O/TiN(111) (1 ML in bulk-continuation N sites, 1/3 of the O present as OH), surface Ti atom (bonded to 3 O, and to F of the adsorbate; 0.6 Å above the adsorbate-free surface's top heavy atom) beside adsorbed atomic F, coverage 1.08 per nm²; r2SCAN ΔSCF on r2SCAN+rVV10 geometries (remark: its lab check passed, but had no case like this; an idealized termination; a bond of the surface opens); Ti 2p3/2 chemical shift referenced to the substrate's own Ti 2p3/2 line 1.26 eV; Ti 2p3/2 BE shift from the substrate line (initial-state part only) 1.60 eV; final-state component of the Ti 2p3/2 CLS (referenced to the substrate line) -0.34 eV